[r²SCAN] rhombohedral In₂Mg₃O₆ in R3m (remark: doubtful): hole mass (harmonic mean over directions) = 2.525 m_e
[LAK] LaAg2Ga2 in I4/mmm (remark: doubtful: it includes the strain energy of another functional's geometry): formation energy = -0.4 eV/atom
[r²SCAN] monoclinic RhLaBa₂O₆ in C2/m: formation energy = -2.5 eV/atom
[PBEsol] monoclinic Ti₃B₂O in C2/c: calculated band gap = 0.0 eV
[PBEsol] rhombohedral InCd₂SbO₆ in R3, uniaxial [0001] strain of +0.75%: calculated band gap = 0.6 eV
[r²SCAN+rVV10] orthorhombic Mo₃WS₆Se₂ in Imm2, 0.5 GPa: volume = 19 Å³/atom
[HSE06] tetragonal MnSrSb in P4/nmm, 4.5 GPa: volume = 26 Å³/atom
[MACE-MPA-0 (machine-learned potential)] monoclinic NiPdCo₄ in Cm: formation energy = 0.1 eV/atom
[PBEsol] YAgAl in P-6m2: density of states within about 0.2 eV of the Fermi level = 0.553 states/eV per atom, shear modulus (Hill average) = 44.29 GPa, Young's modulus (Hill average) = 112.5 GPa, energy relative to the Imm2 structure = 20.54 meV/atom, Poisson's ratio (Hill average) = 0.270, longitudinal speed of sound in a polycrystal = 4.872 km/s
[PBEsol] tetragonal Zn₂GePbP₄ in I4̄: volume = 22 Å³/atom
[vdW-DF3-opt2] monoclinic C₁₈H₁₀Cl₂P₂ in P2₁/c (remark: doubtful: it includes the strain energy of another functional's geometry): formation energy = 0.0 eV/atom
[HSEsol] orthorhombic Al₃CuPtNi in Pmm2: density of states within about 0.2 eV of the Fermi level = 0.278 states/eV per atom
[PET-MAD-S 1.6 (machine-learned potential)] orthorhombic PtLa₂ in Pnma: bulk modulus = 53 GPa
[r²SCAN] monoclinic Ga₃Al₅P₄As₄ in Cm: bulk modulus = 74 GPa
[BEEF-vdW] orthorhombic RhTa₅ in Cmmm: density of states within about 0.2 eV of the Fermi level = 0.770 states/eV per atom
[r²SCAN] orthorhombic MnV in Imma: bulk modulus = 255 GPa